First-principles data

With transition-state theory on optB88-vdW//r2SCAN+rVV10, we obtain for MoO2Cl2 adsorbed on a full inhibitor layer of (diethylamino)trimethylsilane (bound by SiMe3(NEt2) + H* → SiC3H9* + C4H11N; 2.8 per nm²) on amorphous SiO<sub>2</sub> with 4.1 OH per 100 Å² of surface (1.45 nm² slab cell, gas phase at 10 Pa) (remark: not checked against measurements; one patch of a glass that a learned potential made; the slab has a lower form; with estimated vibrations) a base-10 logarithm of the equilibrium fractional coverage of the intact adsorbate at 400 °C, without reactions of -8.8.
Calculations on F on O's site next to interstitial H in ZrSiO4 (space group I41/amd) (charge -1, C1 symmetry, local vibrational mode: the 3rd highest of 4, a bend or wag of H across its bond to Si, in a phonon gap) with PBEsol at r2SCAN's lattice (remark: its lab check passed, but had no case like this) yield a harmonic wavenumber of 794 1/cm.
Calculations on the (11-22)-twin boundary in WC-prototype TaN with DFT (r2SCAN) yield a distance from the centre of the largest interstitial void to the nearest atomic nucleus of 2.39 Å.
With B2GP-PLYP-D3(BJ)//ωB97X-D3(BJ), we obtain for the gas-phase dissociative electron attachment e⁻ + NiCl2(AsH3) → NiCl(AsH3) + Cl⁻ (remark: not checked against measurements) a thermochemical reaction threshold ΔE(0 K) of -1.13 eV.
With RPBE//r2SCAN+rVV10, we obtain for the reaction Cr(hfac)2* + Hhfac(g) → Cr(hfac)3* + H* (on O) at a top Cr atom (originally bonded to 5 O) on Cr<sub>2</sub>O<sub>3</sub> (01-12) surface, no adsorbates (lateral cell area of 1.32 nm²) (remark: not checked against measurements; a state may be metastable; crowded by its periodic images) a ΔE of ligand uptake of 0.83 eV.
Calculations on wz-AlN:Zn,W with 6.25% Zn and 2.08% W as percentages of all cation sites (no applied stress, one SQS realization with cell contents Al<sub>44</sub>Zn<sub>3</sub>WN<sub>48</sub>, uniformly poled (one domain)) with DFT-PBEsol (remark: not checked against measurements) yield a piezoelectric modulus e<sub>33</sub> of 1.63 C/m², a piezoelectric modulus e<sub>31</sub> of -0.64 C/m², a piezoelectric modulus e<sub>15</sub> of -0.32 C/m² and a thin-film piezoelectric stress constant e31,f (clamped) of -1.18 C/m².
With RPBE ΔSCF on r2SCAN+rVV10 geometries, we obtain for a C atom (bonded to 2 H, N and C; one of 2 alike) of intact adsorbed HNEt2 on bare (110) face of RuAl (adsorbed at a surface density of 1.00 × 10¹⁴ per cm²) (remark: not checked against measurements; the hole is probably overscreened in this small cell) a core-level C 1s binding-energy shift (relative to C bonded to 2 H, N and C in gaseous HNEt2, after adding the adsorbate-free surface's work function) of -0.42 eV.
Calculations on P<sub>Sb</sub> in cubic gallium(III) antimonide with r2SCAN+rVV10 yield a phosphorus Bader net charge at a total defect charge of 0 of -0.85 e.
Calculations on an O atom (bonded to 1 In and 2 Ga at 1.85 to 2.23 Å) in a-In–Ga–Zn–O with cation ratio In:Ga:Zn = 1:3:2 (melt-quench model no. 2, without defects) with HSE06 on r2SCAN geometries (remark: such values missed their lab check; a learned potential made the glass) yield a ¹⁷O quadrupolar coupling constant C_Q of 5.07 MHz.
Calculations on the reaction [C4H9S]* + InMe3 → Me* + [C4H9S]InMe2 (InMe3 = trimethylindium) at a full inhibitor layer of butanethiol (bound by BuSH → C4H9S* + ½ H2; 5.9 per nm²) on clean Mo(110) surface (1.54 nm² slab cell, gas phase at 10 Pa) with transition-state theory on rev-vdW-DF2//r2SCAN+rVV10 (remark: not checked against measurements; from a constrained structure, not a true saddle; other bonds change too; the top may be a constrained point on the way into the layer; with estimated vibrations) yield a decadic logarithm of the reverse reaction rate constant, k in s⁻¹, at 250 °C of 0.8.
Calculations on an N atom (in C9H24HfN3; bonded to 2 C and Hf, and to Ge of the surface; one of 2 alike) of the adsorbed product of the step Hf(NEtMe)4 → Hf(NEtMe)3* + NEtMe* on clean Ge(100)-p(2×2) with buckled dimers (adsorbed at a surface density of 0.78 × 10¹⁴ per cm²) with r2SCAN ΔSCF on r2SCAN+rVV10 geometries (remark: its lab check passed, but had no case like this; the product may have lower forms) yield a N 1s core ionization energy (relative to the vacuum level of the surface with no adsorbate, calibrated using one experimental peak) of 403.64 eV.
With HISS, we obtain for a substitutional nitrogen impurity (N_O) in an amorphous oxide of In and Ga in the atomic ratio 1:1 (at the oxygen site bound to gallium at 1.88 and 1.90 Å and to indium at 2.18 Å before defect formation) (remark: a learned potential made the glass; not checked against measurements, and a related check on crystals missed; a single hole may be bound too weakly; one site in one model; may include the glass's own relaxation) a defect correlation energy U_eff of -0.89 eV.
Calculations on cyclic CCCH<sub>2</sub>CH<sub>2</sub>CCCH<sub>2</sub>CH<sub>2</sub> adsorbed on the Ir(211) surface with optB88-vdW//rev-vdW-DF2 (remark: the same calculation in rev-vdW-DF2 missed its lab check) yield an energy of formation from CH<sub>4</sub>(g) and H<sub>2</sub>(g) of 6.66 eV.
Calculations on the aqueous-phase silicon–carbon bond oxidation of Si(OH)<sub>3</sub>-CH<sub>3</sub> (a model cluster for a low-dielectric-constant organosilicate) with H<sub>2</sub>SO<sub>5</sub> as the oxidant (3 additional explicit water molecules, 1 M preassociated etchant, stepwise oxidation) with LC-ωPBE-D3(BJ)/SMD//B3LYP-D4 (remark: this method missed its lab check) yield a Gibbs free energy barrier at 25 °C (largest rise from the reactants or any preceding minimum) of 179.4 kJ/mol and a lg(k/s⁻¹) per bond from Eyring theory at 25 °C and c(preassociated etchant) = 1 mol/L of -18.6.
Calculations on the aqueous cleavage of the Si-N bond of Si(NH2)3-N(CH3)2 (a cluster model of SiCN) by HF with H3O⁺ (3 further explicit waters, etchant at 1 mol/L, its parts already together, associative path) with r2SCAN-D4/SMD//B3LYP-D4 (remark: this method missed its lab check; the change with temperature is unreliable; probably overstates the barrier, as another protonated group would leave first; ωB97M-V's Si-N barriers are far below those from measured etch rates) yield a lg(k/s⁻¹) per bond from Eyring theory at 80 °C and c(preassociated etchant) = 1 mol/L of 6.1.
With ωB97M-V//ωB97X-D3(BJ), we obtain for gaseous FeH2(CO)2⁻ (anion of: dicarbonyldihydridoiron) (remark: spin-contaminated) a spin multiplicity of the ground state of 2.